DFT results

fcc Al (100) on an orthorhombic InSbS<sub>3</sub> (001) substrate by r2SCAN+rVV10 with HSE06 band edges (remark: this method failed a lab check: a barrier's change between two metals on one substrate) → Schottky barrier to the conduction band 0.710 eV, Schottky barrier to the valence band 1.44 eV
hexagonal AlB<sub>2</sub> (10-11) on an orthorhombic Sr<sub>2</sub>Nb<sub>2</sub>O<sub>7</sub> (010) substrate by r2SCAN+rVV10 with HSE06 band edges (remark: this method failed a lab check: a barrier's change between two metals on one substrate) → Schottky barrier to the conduction band 0.0241 eV, Schottky barrier to the valence band 4.03 eV
hexagonal AuSn (10-10) on a tetragonal BaTiO<sub>3</sub> (100) substrate by r2SCAN+rVV10 with HSE06 band edges (remark: this method failed a lab check: a barrier's change between two metals on one substrate) → Schottky barrier to the conduction band 0.128 eV, Schottky barrier to the valence band 3.16 eV
cubic Ir (111) on an orthorhombic ScAlO<sub>3</sub> (100) substrate by r2SCAN+rVV10 with HSE06 band edges (remark: this method failed a lab check: a barrier's change between two metals on one substrate) → Schottky barrier to the conduction band 2.86 eV, Schottky barrier to the valence band 3.67 eV
monolayer WSi2N4 on Co(10-10) by r2SCAN+rVV10 with HSE06 band edges (remark: this method failed a lab check: a barrier's change between two contacts, against spectra) → Schottky barrier to the conduction band 0.548 eV, Schottky barrier to the valence band 2.15 eV
L12 NbRh<sub>3</sub> (100) on a fluorite CaF<sub>2</sub> (111) substrate, coincidence cell 3 by r2SCAN+rVV10 with HSE06 band edges (remark: this method failed a lab check: a barrier's change between two metals on one substrate) → Schottky barrier to the conduction band 2.77 eV, Schottky barrier to the valence band 6.73 eV
hexagonal WC (10-10) on an orthorhombic LaYO<sub>3</sub> (001) substrate, coincidence cell 3 by r2SCAN+rVV10 with HSE06 band edges (remark: this method failed a lab check: a barrier's change between two metals on one substrate) → Schottky barrier to the conduction band 3.20 eV, Schottky barrier to the valence band 3.16 eV
P63/mmc C(0001) on I4/mmm Ba2PbO4(101), fit 2 by r2SCAN+rVV10 with HSE06 band edges (remark: this method failed a lab check: a barrier's change between two metals on one substrate) → Schottky barrier to the conduction band 1.50 eV, Schottky barrier to the valence band 0.907 eV
L21 Co<sub>2</sub>FeAl (111) on a hexagonal CdS (10-10) substrate by r2SCAN+rVV10 with HSE06 band edges (remark: this method failed a lab check: a barrier's change between two metals on one substrate) → Schottky barrier to the conduction band 0.502 eV, Schottky barrier to the valence band 1.69 eV
Fd-3m ZrMo2(110) on F-43m CdSe(110) by r2SCAN+rVV10 with HSE06 band edges (remark: this method failed a lab check: a barrier's change between two metals on one substrate) → Schottky barrier to the conduction band -0.312 eV, Schottky barrier to the valence band 1.70 eV
FeGe/InP (001) contact by r2SCAN with HSE06 band edges (remark: this method failed a lab check: a barrier's change between two contacts on one III–V crystal; this method failed a lab check: a barrier's change between two nitrides or other such compounds on Si or Ge) → Schottky barrier to the conduction band 0.384 eV, Schottky barrier to the valence band 0.952 eV
Bi(0001) on MgF2(110) (rutile structure) by r2SCAN+rVV10 with HSE06 band edges → Schottky barrier to the conduction band 2.56 eV